gas-phase ligand exchange YCp3 + AlH3 → YHCp2 + AlH2Cp by ωB97X-D3(BJ) => distance between the Y and C atoms of the reacting bond in the first reactant 2.64 Å, Mayer bond order of the first reactant's reacting yttrium–carbon bond 1.49, Hirshfeld atomic charge on yttrium in reactant 1 0.56 e, second reactant's reacting Al–H bond length 1.59 Å, Mayer bond order in reactant 2 of the Al–H bond involved in the reaction 0.95, q(Al) (Hirshfeld, second reactant) 0.49 e
the product complex of the gas-phase protolysis YCp3 + HCOOH → Y(HCOO)Cp2 + CpH, singlet by ωB97X-D3(BJ) => Y–C separation for the bond that undergoes scission in the reaction 3.08 Å, Mayer bond order (MBO) of the Y–C bond cleaved during the reaction 0.22, H–O separation for the bond that undergoes scission in the reaction 2.58 Å, Mayer bond order (MBO) of the H–O bond cleaved during the reaction 0.00, distance between the Y and O atoms that become bonded in the reaction 2.36 Å, yttrium-oxygen bond order from Mayer analysis for the bond that the reaction forms 0.90